Formula	Space group	Case	Method	Remark	Result
Mg6SnO3	P-3m1	-	r²SCAN	-	net moment 0.00 μB/atom
MgCdSi2As4	I-4	(101) surface	r²SCAN	-	surface energy 0.83 J/m2
Y₄Zn₃Ga	#166	-	r²SCAN	-	volume 22.7 Å³/atom
MnCu₇	#12	-	r²SCAN	the magnetic order is undecided	largest atomic moment 3.83 μB; magnetisation 0.50 T; size of the spin polarisation at Fermi level 9 %; lead of parallel spins over the best other order 4 meV per magnetic atom
BaLa₂Th(BO₃)₄	#2	-	r²SCAN	-	density 5.72 g/cm³; energy above competing phases 24 meV/atom; cohesive energy 7.03 eV/atom
Hf₂AlSi₂	#71	-	r²SCAN	-	shear modulus 88 GPa; Young's modulus 220 GPa
Zr₃B₄N	#166	spin-orbit: if heavy	r²SCAN	-	phonon-limited resistivity at 300 K along the best direction 13.23 μΩ cm; ratio of the highest to the lowest resistivity by direction 1.05; phonon-limited resistivity at 77 K by Ziman's formula in r2SCAN, with any correction for spin-orbit coupling 0.84 μΩ cm; rise of the phonon-limited resistivity with temperature at 300 K in r2SCAN, with any correction for spin-orbit coupling 0.479 % per K; Drude lifetime of the electrons at 300 K in r2SCAN, with any correction for spin-orbit coupling 14.9 fs; plasma energy in r2SCAN, with any correction for spin-orbit coupling 4.90 eV
Nb₃Tc₄Ga₂	#139	-	PBEsol	-	volume 15.2 Å³/atom